First-principles data

Randomly distributed Re_Rh substitutional defects in cubic rhodium (No. 225) (N_defects/N_sites = 12.0/100) was studied in DFT-PBEsol, where its shortest distance from Re to the nearest Re equals 2.62 Å, its shortest distance from Re to the nearest Rh equals 2.60 Å and its shortest distance from Rh to the nearest Rh equals 2.61 Å.